Simulation summary

1. Ni3AgZn4 in Cmmm: DFT-PBEsol formation energy -0.20 eV per atom
2. Mo1 S1 Se1 in P3m1: PBE+D3(BJ) volume 18.5 Å³ per atom
3. Ba2 Fe3 La1 O9 in P-3m1, uniaxial strain ∥ [11-20]: -1%: DFT (LDA) volume 11.2 Å³ per atom
4. LaIn3 in Pm-3m: vdW-DF-cx lowest optical phonon at the zone centre (negative if imaginary) 67.90 cm⁻¹